Calculated properties

When Be8CoIrAl2 (P-4m2) (periodic 1/1 multilayer) is calculated with PET-OMat-S (machine-learned potential), the formation energy from the elements is -0.46 eV/atom.
When CrFeNi8 (P4/n) (2 + 2 superlattice) is calculated with DFT (r2SCAN), the formation energy from the elements is 0.01 eV/atom.
We ran hybrid DFT (HSE06) on Ti4Cu3Ni3 (Cmmm) (periodic 1/1 multilayer) and found that its net magnetization is 0.10 Bohr magnetons per atom.
We ran HISS on Zr2Ti2IrCu (Pmm2) (periodic 2/2 multilayer) and found that its calculated band gap Eg is 0.00 eV.
When Li2Se2AsPS2 (Pm) (1 + 1 superlattice) is calculated with DFT-PBEsol, the avg. NN distance (As) is 2.199 angstrom and the avg. NN distance (P) is 2.071 angstrom.
We ran DFT (r2SCAN) on ordered Mg0.5Cd0.5GeP2 (R3m) (periodic 1/1 multilayer) and found that its calculated band gap Eg is 0.00 eV.
We ran DFT (r2SCAN) on ordered GaP0.5Sb0.5 (Cm) and found that its ρ_calc is 4.993 g/cm3, its average nearest-neighbour interatomic distance is 2.447 angstrom, its lattice parameter a is 15.15 angstrom, its unit cell dimension b is 4.084 angstrom, its c-axis lattice parameter is 7.073 angstrom and its angle between the a and c axes of the conventional cell is 117.4 degrees.
We ran DFT-PBEsol on In4SeS (Amm2) and found that its average volume per atom is 25.0 Å³ per atom.